Calculated properties

Ba2ZnSbN (space group P21/m, No. 11) was studied in r2SCAN + SOC, where its magnitude of the valence-band spin splitting equals 0.00 meV, its coefficient α of the SOC-induced valence-band spin splitting equals 0.00 eV Å, its magnitude of the conduction-band spin splitting equals 0.00 meV and its conduction band spin splitting parameter αc equals 0.00 eV Å.